[r²SCAN+rVV10] NaTlS3 [Cmc21]: hole self-trapping energy = 0.17 eV, depth of the self-trapped hole's level = 0.57 eV
[r²SCAN] LiSrGaN2 [P21/c]: hole self-trapping energy = 0.029 eV, depth of the self-trapped hole's level = 0.44 eV
[r²SCAN] Na₂Al₂Si₃O₁₀ [Fdd2, No. 43]: hole self-trapping energy = 0.969 eV, depth of the self-trapped hole's level = 2.57 eV
[r²SCAN+rVV10] Hg₃BeTe₄ [I4̄2m, No. 121] (remark: no self-trapped carrier was found): hole self-trapping energy = 0.00 eV
[r²SCAN] CuBe₂InS₄ [I4̄2m, No. 121] (remark: no self-trapped carrier was found): hole self-trapping energy = 0.00 eV
[r²SCAN+rVV10] HgIn4Te2Se [Cm] (remark: no self-trapped carrier was found): hole self-trapping energy = 0.00 eV
[r²SCAN] SrCeN₂ [R3̄m, No. 166] (remark: no self-trapped carrier was found): hole self-trapping energy = 0.00 eV
[r²SCAN+rVV10] MgHgTe₂ [I4̄2d, No. 122] (remark: no self-trapped carrier was found): hole self-trapping energy = 0.00 eV
[r²SCAN] Sc2SnO5 [Cmcm]: hole self-trapping energy = 0.498 eV, depth of the self-trapped hole's level = 1.63 eV
[r²SCAN] CuGa₂AsTe₂ [I4̄m2, No. 119] (remark: no self-trapped carrier was found): hole self-trapping energy = 0.00 eV
[r²SCAN+rVV10] CsSmCdTe3 [Cmcm] (remark: no self-trapped carrier was found): hole self-trapping energy = 0.00 eV
[r²SCAN+rVV10] CdZnTe2 [P-4m2] (remark: no self-trapped carrier was found): hole self-trapping energy = 0.00 eV
[r²SCAN] SrMg2N2 [P-3m1] (remark: no self-trapped carrier was found): hole self-trapping energy = 0.00 eV
[r²SCAN+rVV10] Ca₂Sb₂O₅ [P2₁/m, No. 11] (remark: no self-trapped carrier was found): hole self-trapping energy = 0.00 eV
[r²SCAN+rVV10] NaC₃ON₃ [Pbca, No. 61]: hole self-trapping energy = 0.835 eV, depth of the self-trapped hole's level = 1.98 eV
[r²SCAN+rVV10] silicon monoselenide [Cmc2₁, No. 36] (remark: no self-trapped carrier was found): hole self-trapping energy = 0.00 eV